When the reaction TiI4* + Si* → TiI3* + SiI* on Si-terminated C54-TiSi2(111) precovered with 8.8 Si per nm² (cell cross-section 1.36 nm^2) is calculated with rev-vdW-DF2, the stretched Ti-I bond length in the TS geometry (bond breaking) is 2.83 Å, the I-Si separation at the saddle point for the nascent bond is 3.13 Å, the magnitude of the imaginary vibrational wavenumber at the saddle point, slab kept rigid is 31 1/cm, the net charge on the adsorbate at the saddle point (Bader partitioning) is -0.12 e and the E_ZPE(TS) − E_ZPE(IS) is -0.01 eV. When the reaction Ti(HI)(NH)* → Ti(NH)* + HI* on N/Ti-terminated TiN(100) is calculated with rev-vdW-DF2, the stretched Ti-I bond length in the TS geometry (bond breaking) is 3.46 Å, the magnitude of the imaginary vibrational wavenumber at the saddle point, slab kept rigid is 31 1/cm, the net charge on the adsorbate at the saddle point (Bader partitioning) is -0.09 e and the E_ZPE(TS) − E_ZPE(IS) is 0.00 eV.